Calculated properties

According to r2SCAN-D4/SMD//B3LYP-D4 with no outer waters, the aqueous half-reaction [MoO4]²⁻ + 2 H2O + H⁺ + e⁻ ⇌ [MoO(OH)5]²⁻ (remark: the same calculation in ωB97M-V/SMD missed its lab check; the method's mean absolute error on like measurements is 0.26 V) has a standard potential E° vs. SHE of -1.30 V. According to r2SCAN ΔSCF on HSE06 geometries, a Si atom (bonded to 3 C at 1.88 to 1.89 Å and 1 Si at 2.15 Å; bonded to the added Si; 5.7 Å into the 4H-SiC from the interface at the Si face (0001) of 4H-SiC) at Si on C's site (charge 0; 6.4 Å into the 4H-SiC from the interface at the Si face (0001) of 4H-SiC) in a stack of SiO$_{2}$ on the {0001} faces of 4H-SiC (remark: atoms' shifts narrowly missed their lab check; one small model of the interface; the frozen core made Si's shifts 12% too large in test molecules) has a Si 2p BE shift vs. the same atom without the defect of -0.75 eV. According to HSE06 on r2SCAN+rVV10 geometries, wurtzite GaN with Mg on 4.17% of the cation sites and Si on 4.17% of the cation sites (stress-free, one quasi-random Ga44Mg2Si2N48 cell, lowest unconstrained path found for polarization reversal in 48 formula units) has a calculated band gap (at the transition state) of 3.0 eV. According to LAK, a V_O defect in the Ti$_{3}$AlC(001)–a-HfO$_{2}$–Ti$_{3}$AlC(001) sandwich (interface #2, 5.3 Å from the electrode's outermost atomic layer, in amorphous HfO$_{2}$, CN = 4 (Hf), 7.2×10¹³/cm²) (remark: one site in one model) has a charge state of the defect when the electrode sets the Fermi level of 0.00 e and a change in the electrode's Bader electron count caused by the defect of 0.01. At the rev-vdW-DF2 level, the reaction Ru(cyclo[CCHCHCHCHCH])(chd)* → Ru(chd)* + cyclo[CCHCHCHCHCH]* on Ru(0001) precovered with 7.5 CO per nm² (1.59 nm² cell, chd: 1,3-cyclohexadiene) (remark: this method missed its lab check on clean surfaces' barriers; the clean surface's cell may differ in width) shows a ΔE$_{a}$,app (covered − clean), with gas-phase reference states of 0.58 eV. At the RPBE//rev-vdW-DF2 level, surface decomposition of Nb(CH$_{3}$)$_{3}$Cl$_{2}$* to Nb(CH$_{3}$)$_{3}$Cl* + Cl* on the Si termination of NbSi$_{2}$(10$\bar{1}$2) (remark: the barrier may be too low, as DFT didn't follow the whole path; the reactant is unbound in this method, so this means little) shows an E$_{a}$ from the adsorbed reactant of 0.19 eV. According to HISS, O-site N (N$_{O}$) in InGaZnO$_{4}$ (space group P2/m, monoclinic) (cation-ordered structure, O site coordinated by 2 Ga + 2 Zn, average distance 2.03 Å, total magnetic moment 2 μB for q = +1 and 1 μB for q = 0, metastable configuration for q = +1) (remark: one charge is never the lowest (negative U); such values missed their lab check) has a PL band width W(0 K) for electron capture by the +1 state of 0.53 eV. At the rev-vdW-DF2 level, Cu(111) with adsorbed CHCHCHCHCHO (remark: this method missed its lab check) shows an E$_{form}$ (ref. CH$_{4}$(g), H$_{2}$O(g), H$_{2}$(g)) of 6.66 eV. At the HISS level, the Zn–O complex (Zn$_{Ga}$–O$_{P}$) in zinc-blende GaP (space group F$\bar{4}$3m, cubic) (net spin moment: 1 μB for charge -1, 0 μB for charge -2) (remark: one charge is never the lowest (negative U); the pair isn't bound at some charges; one vibration describes it poorly; such barriers missed their lab check, and real ones can be far lower) shows a classical thermal barrier for electron capture from the 1D configuration-coordinate model, starting charge state -1 of 0.11 eV. According to a collision-limit estimate on ωB97M(2)//PBE0-D3(BJ), the gas-phase reaction Rh(allyl)(C2H4)2 → Rh(C2H4)2 + allyl (remark: not checked against measurements; far from the other functionals) has an upper-bound log10 k(p→∞) at 200 °C, with k in s⁻¹ of -13.2, an upper-bound log10 k(p→∞) at 300 °C, with k in s⁻¹ of -7.5 and an upper-bound log10 k(p→∞) at 400 °C, with k in s⁻¹ of -3.5. According to r2SCAN+rVV10//rev-vdW-DF2, CH$_{3}$CCH$_{2}$* dissociation to CH$_{2}$CCH$_{2}$* + H* on the NiSi(111) surface exposing both Ni and Si (remark: the same calculation in rev-vdW-DF2 missed its lab check) has an E$_{a}$ from the adsorbed reactant of 1.67 eV. According to r2SCAN with HSE06 band edges, O-site Br (Br$_{O}$) in zircon (ZrSiO$_{4}$) (remark: such peaks were too low in GaN; this method missed its lab check on levels) has a peak emission energy E$_{em}$ for hole capture at charge -1 (if radiative) of 3.13 eV. According to r2SCAN on HSE06 geometries, the H–P complex (H$_{i}$–P$_{Si}$) in zinc-blende Si$_{0.5}$Ge$_{0.5}$ (an ordered alloy, charge +1, spin 1/2, about C3v symmetry, nucleus: Ge with 4 Si at 2.39 to 2.40 Å, 3.62 Å from the atom with the most spin, mean of 3 alike) (remark: this charge is never the stable one; the isotropic part lacks core polarization) has an isotropic component of the germanium-73 hyperfine tensor of -11.5 MHz and a ⁷³Ge anisotropic hf coupling A$_{aniso}$ (A∥ = A$_{iso}$ + 2A_aniso) of -1.06 MHz. At the r2SCAN+rVV10 level, the reaction O-H* + SiMe3(NMe2) → O-SiMe3* + HNMe2 (first ligand exchange) on hydroxylated MgO(111), with 13.1 bridging OH per nm² (0.91 nm² cell) (remark: other bonds change too; the saddle covers only part of the step) shows a ZPE contribution to the surface reaction barrier E$_{a}$, referenced to the adsorbed reactant of -0.02 eV and a zero-point vibrational contribution to the energy of the activated complex, relative to the separated reactants of -0.02 eV. At the PBEsol (partly with r2SCAN force constants) + T-matrix and Boltzmann transport level, Hf-site Fe (Fe$_{Hf}$) in monoclinic HfO$_{2}$ (space group P2$_{1}$/c, monoclinic) (defects with charge -1 and 5 unpaired electrons, no phonon scattering by free carriers, mean over crystal directions) (remark: the same calculation in r2SCAN missed its lab check on dopants that give free carriers; the defect's scattering is probably a little low; leaves out scattering by the defect's spin or reorientation; the host's anharmonic force constants fit less well than usual) shows a phononic thermal conductivity at 300 K with 1 × 10¹⁷ defects per cubic centimeter of 13.1 W/m-K, a κ$_{ph}$ (T = 300 K, n$_{def}$ = 1 × 10¹⁸ cm⁻³) of 13.1 W/m-K, a lattice thermal conductivity at 300 K for a defect concentration of 1 × 10¹⁹ cm⁻³ of 13.0 W/m-K, a lattice heat conductivity for 1 × 10²⁰ defects per cubic centimetre at 300 K of 11.7 W/m-K and a phononic thermal conductivity at 300 K with 1 × 10²¹ defects per cubic centimetre of 7.13 W/m-K. At the r2SCAN-D4//PBE0-D3(BJ) level, the gas-phase reaction SnMe3(OiPr) → SnMe2(OiPr) + Me shows a DH_298 (bond dissociation enthalpy) of 256.9 kJ/mol.